{"formula": "ZrAs2O6", "sg": "R-3", "xc": "DFT-r2SCAN", "energy of formation [eV/atom]": -2.02}
{"formula": "Ba3Zr2O5(O2)2", "sg": "Cmc21", "xc": "r2SCAN+rVV10", "energy of formation [eV/atom]": -3.00}
{"formula": "B2 ZrPt", "experiment": "ZrPt (Cmcm): formation enthalpy -190 kJ/mol", "xc": "DFT-r2SCAN", "energy of formation [eV/atom]": -0.97}
{"formula": "VFeSb", "sg": "Cmcm", "xc": "DFT-r2SCAN", "energy of formation [eV/atom]": 0.13}
{"formula": "Cs5AuSn4", "sg": "I-4, no. 82", "xc": "DFT-PBE", "energy of formation [eV/atom]": -0.30}
{"formula": "NbMn6Ir6", "sg": "Cmcm, no. 63", "xc": "DFT-r2SCAN", "energy of formation [eV/atom]": -0.43}
{"formula": "NaBaNbS4", "sg": "I-4", "xc": "r2SCANh", "energy of formation [eV/atom]": -1.60}
{"formula": "Cr2MoO6", "sg": "P21212", "xc": "r2SCAN+U", "energy of formation [eV/atom]": -2.12}
{"formula": "MnCrRh2O6", "sg": "P1, no. 1", "xc": "r2SCAN+U", "energy of formation [eV/atom]": -1.57}
{"formula": "La3YFe4O12", "sg": "Pm, no. 6", "xc": "r2SCAN+U", "energy of formation [eV/atom]": -2.84}
{"formula": "Y2ScC4S", "sg": "Immm, no. 71", "xc": "DFT-r2SCAN", "energy of formation [eV/atom]": -0.77}
{"formula": "Pb2CdF6", "sg": "I4/mmm, no. 139", "xc": "PBE0", "energy of formation [eV/atom]": -2.37}
{"formula": "BeAl3B5", "sg": "P-62m, no. 189", "xc": "DFT-PBE", "energy of formation [eV/atom]": 0.03}
{"formula": "Ba6NiCd2", "sg": "I4/m, no. 87", "xc": "DFT-r2SCAN", "energy of formation [eV/atom]": -0.07}
{"formula": "YNbC2", "sg": "P63/mmc", "case": "no spin", "xc": "DFT-r2SCAN", "energy of formation [eV/atom]": -0.50}
{"formula": "K2PdTe2", "sg": "Cmc21", "xc": "DFT-r2SCAN", "energy of formation [eV/atom]": -0.93}